DFT results

* InPtMg, (110)-oriented slab, ~11 Å thick, outermost In replaced by Pb: PBEsol vacuum work function 4.09 eV
* AlCu6Ti3 (#38), Co-for-Cu substitution (Co_Cu) (site 6 of 6), 8.33% Co doping: GAM average DOS within approximately ±0.4 eV of the Fermi level 0.695 states/eV per atom, spin polarization near EF 5.99 %, total spin moment ms of the cell 0.434 μB, largest single-site spin moment (m_max) 0.880 μB
* Cr5KS8 (#12), neutral S monovacancy (V_S) (site 2 of 4), 28-atom supercell, elemental reference states: SevenNet-0 (machine-learned potential) (remark: not the ground state) defect formation energy 2.07 eV
* La4Cu2O (I4/mmm), (100) surface, 7.4 Å film: BLYP (remark: doubtful: it includes the strain energy of another functional's geometry) E_surf 0.78 J/m^2
* GaNiIr2Ti3Si2 (#38): r2SCAN average DOS within approximately ±0.4 eV of the Fermi level 0.601 states/eV per atom, Hill-averaged shear modulus GH 87.87 GPa, Hill-averaged Young's modulus 230.2 GPa, formation energy referenced to the P-62m phases of Ti3Ir2NiGa3 and Ti3Ir2NiSi3 -11.93 meV per atom, polycrystalline Poisson's ratio ν (Hill average) 0.310, polycrystalline P-wave velocity 5.836 km/s
* InAlTi6O2 (#38): PBEsol+DMFT highest long-lived on-site d-electron moment in the paramagnetic (PM) phase 0.251 μB, highest instantaneous on-site magnetic moment of the d electrons 1.654 μB, m*/m_band 1.278
* Ni4Pt2Co, (100)-oriented slab, thickness t ≈ 8 Å (ordered-cell indices), Pd substitution at the outermost Pt sites: PBEsol average nearest-neighbor distance 2.456 angstrom, out-of-plane distance between the outermost atoms 7.707 angstrom, substituent–host nearest-neighbor distance in the film 2.466 angstrom
* Zr2SeTe3 (#6), ultrathin sheet, 2 monolayers: rev-vdW-DF2 average DOS within approximately ±0.2 eV of the Fermi level 0.245 states/eV per atom
* Sc6Y2O (#225), Hf-for-Y substitution (Hf_Y), 1/8 substitution: MS-PBEl (remark: doubtful: it includes the strain energy of another functional's geometry) substitution energy 0.00 eV
* CrHgF6 (#148): GAM computed widest gap in the density of states around EF 1.784 eV, computed energy separation between the highest filled and lowest empty states 0.000 eV
* 2H-tungsten(IV) selenide, Ce-for-W substitution (Ce_W), 1/8 substitution: LDA (remark: doubtful: the moment doesn't fit the electron count, so bands are partly filled on this k-mesh) total spin moment ms of the cell 0.573 μB, largest single-site spin moment (m_max) 0.078 μB
* Cu2HgSnSeTe3 (Cm): GAM average DOS within approximately ±0.4 eV of the Fermi level 0.143 states/eV per atom
* Nb2ZrHfS8 (#12), P-for-S substitution (P_S) (site 1 of 4), 1/16 substitution: r²SCAN+D3(BJ) a-axis length 24.11 angstrom, cell length b 3.521 angstrom, c 6.100 angstrom, ⟨dNN⟩ (dopant site, 3-fold coordination) 2.468 angstrom, ΔV_atom/V_atom -0.129 %
* Mn3Ti2Si (#194), neutral Si monovacancy (V_Si), simulation box of 36 atoms: HSE06 average DOS within approximately ±0.4 eV of the Fermi level 0.571 states/eV per atom
* In2Ag6Au (#12): r²SCAN+SOC mean atomic volume 18.2 Å^3/atom
* Zn3MgO4 (#6), N-for-O substitution (N_O) (site 4 of 4), 6.25% N doping: HSE06 computed energy separation between the highest filled and lowest empty states 1.526 eV, total spin moment ms of the cell 1 μB, largest single-site spin moment (m_max) 0.514 μB
* stannous sulfide (SnS) (#129), (001) face, 17.2 Å thick: PBEsol conduction band minimum below the vacuum level 3.59 eV; vs measured: SnS (Pnma): electron affinity = 3.65 eV (single crystal, 300 K, XPS and IPES)
* AlGa4In3P8 (#6), neutral P monovacancy (V_P) (site 2 of 8), simulation box of 32 atoms: PBEsol (remark: doubtful: the moment doesn't fit the electron count, so bands are partly filled on this k-mesh) total spin moment ms of the cell 0.526 μB, largest single-site spin moment (m_max) 0.066 μB
* Au4Ni (#87), (101) face, 10.0 Å thick: LDA vacuum work function 5.42 eV
* Al3In4P7 (#160), neutral native Al interstitial (Al_i), simulation box of 42 atoms: HSE06 computed energy separation between the highest filled and lowest empty states 0.000 eV
* Ru4VSc3 (#123), (110) face, 10.9 Å thick: HSE06 (remark: doubtful: it includes the strain energy of another functional's geometry) E_surf 2.22 J/m^2
* InNb4C2Se (#187), (11-20) face, 4.8 Å thick: HSE06 (remark: doubtful: it includes the strain energy of another functional's geometry) E_surf 1.99 J/m^2
* strontium dioxide (SrO2) (#63), (100) face, 12.9 Å thick: HSE06 conduction band minimum below the vacuum level 1.11 eV
* Ge4Si5C3 (#156), neutral Ge-on-C antisite (Ge_C) (site 2 of 3), simulation box of 36 atoms: r2SCAN average DOS within approximately ±0.4 eV of the Fermi level 0.141 states/eV per atom